Computed values

Task: estimate the N12 result for a neutral Ir-on-Na antisite in NaCaIrH6 (space group F-43m) (72-atom cell, from the pure elements) (remark: doubtful: it includes the strain energy of another functional's geometry).
Answer: formation energy 4.53 eV

Task: estimate the LDA result for neutral Pt$_\text{Mo}$ in tetragonal MoPt$_3$ (space group P4/mmm, #123) (36-atom cell, Mo-rich) (remark: doubtful: it includes the strain energy of another functional's geometry).
Answer: formation energy 1.11 eV

Q: What does SevenNet-0 (machine-learned potential) give for neutral Pt$_\text{Ta}$ in tetragonal Ta$_2$Pt$_9$Ni (space group P4/mmm, #123) (24-atom cell, from the pure elements)?
A: The formation energy is 2.54 eV.

Q: What does GGA-PBEsol give for neutral V$_\text{Pt}$ (site 2 of 3) in monoclinic IrPt$_3$Ge$_4$ (space group Pm, #6) (32-atom cell, from the pure elements)?
A: The formation energy is 1.46 eV.

Q: What does SOGGA give for a neutral Zr-on-Pd antisite (site 3 of 4) in Hf2ZrPd9 (space group P4/mmm) (24-atom cell, from the pure elements) (remark: doubtful: it includes the strain energy of another functional's geometry)?
A: The formation energy is 1.85 eV.

Task: estimate the OFR2 result for neutral O$_\text{i}$ in rhombohedral ordered Sr$_{0.5}$Ca$_{0.5}$Y$_2$S$_4$ (space group R3m, #160) (28-atom cell, from the pure elements) (remark: doubtful: it includes the strain energy of another functional's geometry).
Answer: formation energy -1.21 eV

Task: estimate the LDA result for neutral V$_\text{In}$ (site 6 of 7) in monoclinic In$_7$P$_4$As$_2$Sb (space group Cm, #8) (42-atom cell, from the pure elements) (remark: doubtful: it includes the strain energy of another functional's geometry).
Answer: formation energy 4.12 eV

Q: What does LDA give for a neutral P-on-Sb antisite in Ga8P5Sb3 (space group R3) (32-atom cell, from the pure elements) (remark: doubtful: it includes the strain energy of another functional's geometry)?
A: The formation energy is -0.36 eV.

Q: What does BEEF-vdW give for a neutral Se vacancy (next to 1 Ta and 2 W) in TaW2S4Se2 (space group Cm) (27-atom cell, from the pure elements) (remark: doubtful: it includes the strain energy of another functional's geometry)?
A: The formation energy is 2.51 eV.

Q: What does r²SCAN give for neutral O$_\text{i}$ in trigonal ordered Hf$_{0.25}$Zr$_{0.75}$Sb$_{0.5}$As$_{0.5}$ (space group P3m1, #156) (32-atom cell, from the pure elements) (remark: doubtful)?
A: The formation energy is -1.85 eV.

Q: What does r2SCAN+rVV10 give for a neutral Ni vacancy (site 2 of 3) in La4Ni3Sb8 (space group P-4m2) (30-atom cell, from the pure elements)?
A: The formation energy is 0.14 eV.

Q: What does r²SCAN give for neutral V$_\text{Mg}$ in tetragonal Sr$_2$MgCu$_3$As$_4$ (space group P-4m2, #115) (40-atom cell, from the pure elements)?
A: The formation energy is 1.82 eV.